With PBEsol, we obtain for a (001)-oriented surface of PdAu2Sn2 [C2/c, no. 15] (d_slab = 6.6 Å) (remark: doubtful) a density of states within about 0.2 eV of the Fermi level of 0.341 states/eV per atom.
With r2SCAN, we obtain for InGaNAs [Cm, no. 8] a density of states within about 0.2 eV of the Fermi level of 0.105 states/eV per atom.
With LDA (VWN), we obtain for a (0001)-oriented surface of Ti2TaMo2 [R-3m, no. 166] (d_slab = 9.2 Å) a density of states within about 0.2 eV of the Fermi level of 1.310 states/eV per atom.
Calculations on a (110)-oriented surface of Ag8In2Sn [C2/m, no. 12] (d_slab = 8.1 Å) with HSE06 yield a density of states within about 0.2 eV of the Fermi level of 0.279 states/eV per atom.
With LDA, we obtain for ZrBi [P4/nmm, no. 129] a density of states within about 0.2 eV of the Fermi level of 0.587 states/eV per atom and a mean Fermi velocity of 4.990 10⁵ m/s.
With r2SCAN, we obtain for a (110) film of Rh8Pt (about 11 Å thick ({100} on the underlying cubic axes), with Ir for the outermost Rh) a density of states within about 0.2 eV of the Fermi level of 1.292 states/eV per atom.
Calculations on the (001) surface of ZrGe [Pnma] (8.1 Å film) with LDA yield a density of states within about 0.2 eV of the Fermi level of 0.614 states/eV per atom.
With LDA, we obtain for a (100) film of Nb2In5 (about 10 Å thick, with Ga for the outermost In) a density of states within about 0.2 eV of the Fermi level of 0.803 states/eV per atom.
With r2SCAN, we obtain for a (10-10)-oriented surface of Ti6ZnTe2 [P-62m, no. 189] (d_slab = 18.3 Å) a density of states within about 0.2 eV of the Fermi level of 0.953 states/eV per atom.
Calculations on YRh2Sn [I4/mmm, no. 139] with r2SCAN+SOC yield a density of states within about 0.2 eV of the Fermi level of 0.378 states/eV per atom and a mean Fermi velocity of 5.666 10⁵ m/s.
Calculations on Nb3CrAl2C2 [P3m1] with PBEsol yield a density of states within about 0.2 eV of the Fermi level of 0.436 states/eV per atom, a shear modulus (Hill average) of 122.3 GPa, a Young's modulus (Hill average) of 301.1 GPa, an elastic constant C11 of 335.9 GPa, an elastic constant C12 of 97.80 GPa and an elastic constant C13 of 126.5 GPa.
With r2SCAN, we obtain for the (100) surface of BaIrPdIn2 [P4/nmm] (4.7 Å film) (remark: doubtful) a density of states within about 0.2 eV of the Fermi level of 0.487 states/eV per atom.
With r2SCAN, we obtain for a (100)-oriented surface of WCoPt2 [I4/mmm, no. 139] (d_slab = 7.5 Å) a density of states within about 0.2 eV of the Fermi level of 0.579 states/eV per atom, a spin polarisation near the Fermi level of -14.40 % and a largest spin moment on one atom of 1.998 μB.
With HISS, we obtain for a (101)-oriented surface of Y3Rh2Sn [P4/mmm, no. 123] (d_slab = 9.7 Å) a density of states within about 0.2 eV of the Fermi level of 0.326 states/eV per atom.
With rev-vdW-DF2, we obtain for Mg4Au2In [R-3m, no. 166] a density of states within about 0.2 eV of the Fermi level of 0.357 states/eV per atom.
With PBEsol, we obtain for a (100)-oriented surface of Co2PtPd [P4/nmm, no. 129] (d_slab = 6.6 Å) a density of states within about 0.2 eV of the Fermi level of 1.268 states/eV per atom, a spin polarisation near the Fermi level of -66.98 % and a largest spin moment on one atom of 2.059 μB.
With r2SCAN, we obtain for a (11-20)-oriented surface of TaVCrC2 [R3m, no. 160] (d_slab = 7.4 Å) (remark: doubtful) a density of states within about 0.2 eV of the Fermi level of 0.492 states/eV per atom, a spin polarisation near the Fermi level of 15.74 % and a largest spin moment on one atom of 2.167 μB.
Calculations on NpSi [Cmcm, no. 63] with HISS yield a density of states within about 0.2 eV of the Fermi level of 0.708 states/eV per atom.
Calculations on a (0001)-oriented film of Zr2CuZn6 (≈11-Å-thick layer, indices in the ordered crystal's lattice basis) with N12 yield a density of states within about 0.2 eV of the Fermi level of 0.896 states/eV per atom.
With rev-vdW-DF2, we obtain for a (110)-oriented film of Ca5Zn4Ge (approximately 10 Å thick, indexed in the ordered unit cell, with Mg on the outermost Ca sites) a density of states within about 0.2 eV of the Fermi level of 0.530 states/eV per atom.
With TM, we obtain for SrNiCu2 [R-3m, no. 166] a density of states within about 0.2 eV of the Fermi level of 0.500 states/eV per atom and a mean Fermi velocity of 4.896 10⁵ m/s.
Calculations on a (11-20)-oriented surface of MgScS2 [R-3m, no. 166] (d_slab = 3.6 Å) with WC yield a density of states within about 0.2 eV of the Fermi level of 0.843 states/eV per atom.
Calculations on a (100)-oriented surface of CoCuAl [P2_1/m, no. 11] (d_slab = 11.5 Å) with r2SCAN+rVV10 yield a density of states within about 0.2 eV of the Fermi level of 0.454 states/eV per atom, a spin polarisation near the Fermi level of -32.61 % and a largest spin moment on one atom of 1.810 μB.
With r2SCAN+D3(BJ), we obtain for the (001) surface of IrBiO4 [P21/c] (11.0 Å film) a density of states within about 0.2 eV of the Fermi level of 0.549 states/eV per atom.